Computed values

hybrid DFT (HSE06) gives Tl substituting for Hg in HgZn2S2Se (space group P3m1) (1 in 4) (remark: doubtful: the moment doesn't fit the electron count, so bands are partly filled on this k-mesh) a calculated largest energy gap near the Fermi level of 0.605 eV, a calculated ε(lowest unoccupied) − ε(highest occupied) of 0.000 eV, a M_tot per cell of 0.749 Bohr magnetons and a largest on-site spin moment of 0.189 Bohr magnetons.
SCAN+rVV10 gives S substituting for O (site 2 of 3) in CaMg3C4O12 (space group R32) (1 in 24) a calculated largest energy gap near the Fermi level of 3.921 eV and a calculated ε(lowest unoccupied) − ε(highest occupied) of 3.921 eV.
AK13 predicts that HfS8Sn3 (space group #6) has a calculated largest energy gap near the Fermi level of 1.132 eV and a calculated ε(lowest unoccupied) − ε(highest occupied) of 1.132 eV.
DD-RSH-CAM gives Cd7S6Se (space group #1) a calculated largest energy gap near the Fermi level of 2.462 eV and a calculated ε(lowest unoccupied) − ε(highest occupied) of 2.462 eV.